Computed values

| Crystal | Space group | Case | Theory | Result |
|---|---|---|---|---|
| IrRu3(10-10) surface | P6_3/mmc | - | r²SCAN | surface energy 3.21 J/m2 |
| CaCd8Se4Te12Zn7 | P1 | - | HSEsol | calculated band gap 1.72 eV |
| PdRh3 | P4/mmm | V_Pd^{0}, Pd-rich limit | r²SCAN | formation energy 1.45 eV |
| F48In8IrP7 | P-1 | spin-unpolarized | r²SCAN | volume 14.7 Å³/atom |